First-principles data

* Mg2Pb5S5Se2 (Cm), ε_[010] = -1%, uniaxial: r2SCAN meta-GGA longest Se–X distance (X = first-shell neighbor) 3.251 angstrom, mean transverse strain ε_trans 0.297 %
* ZrTi2Se6 (C2/m), -2% biaxial strain in the (001) plane: r²SCAN+D3(BJ) longest Se–X distance (X = first-shell neighbor) 2.676 angstrom, strain component in the direction normal to (001) 2.537 %
* C4H10Se (P21), 4 GPa: rVV10 longest Se–X distance (X = first-shell neighbor) 1.490 angstrom, volumetric change -17.79 %
* Cd2PbSe4Zn (Cm), +1.6% equibiaxial strain in (010): HSE06 hybrid DFT longest Se–X distance (X = first-shell neighbor) 2.863 angstrom, strain component in the direction normal to (010) -1.499 %
* BrIrSe (Pmmn), 3 GPa: r²SCAN+D3(BJ) longest Se–X distance (X = first-shell neighbor) 2.481 angstrom, volumetric change -7.321 %
* Bi3SbSe2Te4 (Pm), -1% equibiaxial strain in (010): HSE06+D3 longest Se–X distance (X = first-shell neighbor) 3.088 angstrom
* HfS12Se4TaW6 (Imm2): r²SCAN+D3(BJ) longest Se–X distance (X = first-shell neighbor) 2.595 angstrom
* C10H6Se2 (P-1), at 1 GPa: HSE06+D3 longest Se–X distance (X = first-shell neighbor) 1.877 angstrom, volumetric change -7.745 %
* HfSSe (C2/m), 6 GPa: r²SCAN+D3(BJ) longest Se–X distance (X = first-shell neighbor) 2.630 angstrom, volumetric change -11.30 %
* ordered ZrPtSe2.5Te1.5 (Pm), ε_[100] = +1.6%, uniaxial: r²SCAN+rVV10 longest Se–X distance (X = first-shell neighbor) 2.831 angstrom, mean transverse strain ε_trans -0.372 %
* Hf2Se4Te2V (C2/m), 1.5 GPa: r²SCAN+D3(BJ) longest Se–X distance (X = first-shell neighbor) 2.592 angstrom, volumetric change -4.290 %
* C5RuSe5 (C2/c), 8 GPa: r²SCAN+rVV10 longest Se–X distance (X = first-shell neighbor) 1.692 angstrom, volumetric change -28.43 %
* ordered Sn0.25Ge0.75S0.5Te0.25Se0.25 (Cm), 0.5 GPa: DFT (PBEsol) longest Se–X distance (X = first-shell neighbor) 2.997 angstrom, volumetric change -1.065 %
* Pb2Sn6Se7S (Cm), +2% biaxial strain in the (010) plane: r²SCAN+rVV10 longest Se–X distance (X = first-shell neighbor) 3.266 angstrom, strain component in the direction normal to (010) -1.013 %
* NaMg2AlSeS3 (Cm), -1% biaxial strain in the (010) plane: HSE06 hybrid DFT longest Se–X distance (X = first-shell neighbor) 2.810 angstrom, strain component in the direction normal to (010) 1.111 %
* Re3S6Se4W2 (Cm), 2 GPa: r²SCAN+D3(BJ) longest Se–X distance (X = first-shell neighbor) 2.586 angstrom, volumetric change -3.777 %
* ordered Mg0.5Zn0.25Hg0.25Se (Cm), ε_[100] = -2%, uniaxial: HSE06 hybrid DFT longest Se–X distance (X = first-shell neighbor) 2.659 angstrom, mean transverse strain ε_trans 0.604 %
* Cl2OSe (P21/m), 0.5 GPa: r²SCAN+D3(BJ) longest Se–X distance (X = first-shell neighbor) 1.610 angstrom, volumetric change -4.232 %
* CdCu2Se4Sn (Pmm2): r2SCAN meta-GGA longest Se–X distance (X = first-shell neighbor) 2.714 angstrom
* C4H8N2O2Se (P-1), ε_[010] = +3%, uniaxial: HSE06+D3 longest Se–X distance (X = first-shell neighbor) 1.931 angstrom, mean transverse strain ε_trans -0.751 %
* La8Pt2Se2TeS3 (C2/m), -1.5% biaxial strain in the (100) plane: r2SCAN meta-GGA longest Se–X distance (X = first-shell neighbor) 3.113 angstrom, strain component in the direction normal to (100) 0.795 %
* ordered ZrS1.5Se0.5 (Fmm2), 4 GPa: rVV10 longest Se–X distance (X = first-shell neighbor) 2.391 angstrom, volumetric change -3.896 %
* LaAlTeSe (Pm), -2.25% uniaxial strain along [010]: HSE06 hybrid DFT longest Se–X distance (X = first-shell neighbor) 2.565 angstrom, mean transverse strain ε_trans 0.724 %
* MoSe2 (C2/m), 1 GPa: r²SCAN+rVV10 longest Se–X distance (X = first-shell neighbor) 2.632 angstrom, volumetric change -2.817 %